- Hf2VSi2Ge [Cmmm, No. 65], cell parameters taken from Ti2VSi2Ge: DFT-LDA DOS within ~0.2 eV of E_F 0.530 states/eV per atom
- Pt3Pd [I4/mmm]: MACE-MPA-0 (machine-learned potential) (remark: without LO-TO splitting) ω_max(Γ) 190 1/cm
- HfTeCl2 [R3m, No. 160]: HSE06 hybrid DFT calculated E_g 2.18 eV
- MgSc2Au [P4/mmm, No. 123]: r2SCAN meta-GGA enthalpy of formation -0.48 eV/atom
- CaB2Te4 [Cccm, No. 66]: DFT-LDA enthalpy of formation -0.21 eV/atom
- NbGe [P63/mmc, No. 194], cell parameters taken from HfGe: HISS+SOC DOS within ~0.2 eV of E_F 0.866 states/eV per atom, average electron speed at the Fermi level 4.138 10⁵ m/s
- Rb2AcBiS4 [P2/m, No. 10], at 4 GPa: r2SCAN meta-GGA volume per atom 28.5 Å3/atom
- Hf2NbV5S12 [P1, No. 1]: r2SCAN+rVV10 calculated E_g (direct) 0.671 eV
- Ge4S2SeTe [Cm, No. 8]: B3LYP calculated E_g 1.01 eV
- B2Si3GeP2 [C2, No. 5]: r2SCAN meta-GGA enthalpy of formation -0.16 eV/atom
- Ba2ScO3 [Immm, No. 71], [001] axis strained uniaxially by -0.75%: MACE-MPA-0 (machine-learned potential) (remark: without LO-TO splitting) ω_max(Γ) 396 1/cm
- Y2S2Te [Immm, No. 71]: r2SCAN meta-GGA highest zone-center phonon frequency of the computed cell 318.5 1/cm